When NbVO₄ (space group No. 5) is calculated with r2SCAN+U, the formation energy from the elements is -2.77 eV atom⁻¹.
We ran r²SCAN on CeThN₂Te (space group No. 107) and found that its occupation n_5f per Th atom is 0.6, its DOS-weighted average of E − E_VBM over occupied Th 5f states is -1.74 eV, its occupation n_2p per N atom is 3.7, its DOS-weighted average of E − E_VBM over occupied N 2p states is -2.25 eV, its occupation n_5s per Te atom is 1.7 and its DOS-weighted average of E − E_VBM over occupied Te 5s states is -10.23 eV.